Computed values

crystal & case & theory & remark & result \\
\hline
one N atom replacing one O atom in amorphous In-Ga-Zn oxide (In:Ga:Zn atomic ratio 4:1:1) & O site, originally CN = 3 with r(O–In) = 2.11, 2.11, 2.11 Å & DD-PBE0 & a learned potential made the glass; not checked against measurements, and a related check on crystals missed; a single hole may be bound too weakly; one site in one model; may include the glass's own relaxation & trap depth E_c − E_t (0/+) 1.47 eV; trap depth E_c − E_t (-/0) 0.97 eV; trap level E_t − E_v (0/+) 1.51 eV; trap level E_t − E_v (-/0) 2.01 eV \\
N_O in a-Ga2O3 & O site, originally CN = 3 with r(O–Ga) = 1.86, 1.86, 1.91 Å & HSE & a learned potential made the glass; not checked against measurements, and a related check on crystals missed; a single hole may be bound too weakly; one site in one model & trap depth E_c − E_t (-/0) 1.83 eV; trap level E_t − E_v (-/0) 1.85 eV \\
F_O in low-density a-InGaZnO4 (5.24 g/cm³) & oxygen site, original nearest neighbors: Ga 1.82 Å, Zn 1.90 Å, In 2.11 Å & DD-PBE0 & a learned potential made the glass; not checked against measurements; one site in one model & trap depth E_c − E_t (-/+) 0.21 eV \\
vacant O site in amorphous In–Ga–Zn oxide (In:Ga:Zn = 1:3:2) & average over 5 sites, each O site surrounded by 2 Ga + 1 Zn & HSE & a learned potential made the glass; not checked against measurements; the RPA puts such levels lower in energy & position of the +2/0 charge-state transition below the conduction band bottom, once each charge state has taken any downhill hop 0.41 eV \\
H interstitial in 3:2:1 (In:Ga:Zn) amorphous In-Ga-Zn oxide & mean value over the sites & HSE & a learned potential made the glass; not checked against measurements; the RPA puts such levels lower in energy & E_CBM − ε(+1/-1) (hydride only for q = -1) -1.02 eV \\
a-In-Ga-O (In:Ga = 1:1) containing an O_i defect & at a site where it rests at charge 0 as a peroxide ion, with O bonded to Ga at 1.97 Å, In at 2.23 Å, In at 2.53 Å, and O bonded to Ga at 1.85 Å, In at 2.34 Å & HSE & a learned potential made the glass; not checked against measurements, and a related check on crystals missed; the RPA puts such levels lower in energy; one site in one model & trap depth E_c − E_t (2-/0) 1.10 eV \\
interstitial O in amorphous In-Ga-Zn oxide (In:Ga:Zn = 2:3:1) & at a site where it rests at charge 0 as a peroxide ion, with O bonded to Ga at 2.11 Å, In at 2.20 Å, In at 2.54 Å, and O bonded to Ga at 2.16 Å, In at 2.17 Å, In at 2.48 Å & HSE & a learned potential made the glass; not checked against measurements, and a related check on crystals missed; a single hole may be bound too weakly; one site in one model; includes a lasting rearrangement of the glass; a lower form of another sort isn't counted & trap depth E_c − E_t (-/0) 0.77 eV; trap depth E_c − E_t (2-/-) 1.70 eV; trap level E_t − E_v (-/0) 2.06 eV; trap level E_t − E_v (2-/-) 1.13 eV \\
C on B's site beside an adatom of H in free-standing monolayer h-BN & - & r²SCAN+rVV10+SOC & the same atoms are lower as another defect; the conduction band edge is a weakly bound state; such values missed their lab check & trap depth E_c − E_t (0/2+) 6.19 eV \\
O vacancy binding two H atoms in a-In2O3 & mean value over the sites & DD-PBE0 & a learned potential made the glass; not checked against measurements & trap depth E_c − E_t (0/2+) -0.92 eV; position of the +2/0 charge-state transition below the conduction band bottom, once each charge state has taken any downhill hop -0.81 eV \\
interstitial O2 in an amorphous In–Ga–Zn oxide with atomic ratio In:Ga:Zn = 1:2:1 & site adjoining a void, optimized at q = 0 to O2 of spin multiplicity 3, one O with a 2.37 Å bond to Zn, the other with no M–O bond & HSE & a learned potential made the glass; not checked against measurements, and a related check on crystals missed; one site in one model; includes a lasting rearrangement of the glass & trap depth E_c − E_t (2-/0) 0.75 eV; trap depth E_c − E_t (-/0) 0.82 eV; trap depth E_c − E_t (2-/-) 0.68 eV \\
one N atom replacing one O atom in amorphous In-Ga-Zn oxide (In:Ga:Zn atomic ratio 2:2:1) & at an O position whose bonds measured 1.83 and 1.99 Å to Ga and 2.14 Å to In before the defect was introduced & DD-PBE0 & a learned potential made the glass; not checked against measurements, and a related check on crystals missed; one site in one model & trap depth E_c − E_t (-/+) 1.36 eV; trap level E_t − E_v (-/+) 2.01 eV \\
one N atom replacing one O atom in amorphous In-Ga-Zn oxide (In:Ga:Zn atomic ratio 5:1:3) & on the oxygen site formerly bound to zinc at 1.99 and 2.12 Å and to indium at 2.08 and 2.19 Å & HISS & a learned potential made the glass; not checked against measurements, and a related check on crystals missed; one site in one model; may include the glass's own relaxation & trap depth E_c − E_t (-/+) 0.95 eV; trap level E_t − E_v (-/+) 2.12 eV \\
N dopant at the O site of amorphous In-Zn-O with cation ratio In:Zn = 1:2 & O site originally coordinated by three Zn at 1.92, 1.99 and 2.06 Å and one In at 2.28 Å & DD-PBE0 & a learned potential made the glass; not checked against measurements, and a related check on crystals missed; one site in one model & trap depth E_c − E_t (-/+) 0.49 eV; trap level E_t − E_v (-/+) 2.24 eV \\
one N atom replacing one O atom in amorphous In-Ga-Zn oxide (In:Ga:Zn atomic ratio 2:1:3) & at an O position whose bonds measured 1.85 and 2.10 Å to Zn and 2.15 Å to In before the defect was introduced & r²SCAN & a learned potential made the glass; not checked against measurements, and a related check on crystals missed; the RPA puts such levels lower in energy; one site in one model & trap depth E_c − E_t (-/+) 0.37 eV \\
N dopant at the O site of amorphous In-Zn-O with cation ratio In:Zn = 1:1 & O site originally coordinated by three Zn at 1.97, 1.98 and 2.02 Å and one In at 2.21 Å & r²SCAN & a learned potential made the glass; not checked against measurements, and a related check on crystals missed; the RPA puts such levels lower in energy; one site in one model & trap depth E_c − E_t (-/+) 0.44 eV \\
one N atom replacing one O atom in amorphous In-Ga-Zn oxide (In:Ga:Zn atomic ratio 3:1:1) & O site, first-shell In at 2.12, 2.24, 2.34 and 2.37 Å in the undefected cell & HSE06 (relaxed in HSE06) & a learned potential made the glass; not checked against measurements, and a related check on crystals missed; the RPA puts such levels lower in energy; one site in one model; includes a lasting rearrangement of the glass & trap depth E_c − E_t (-/+) 0.37 eV \\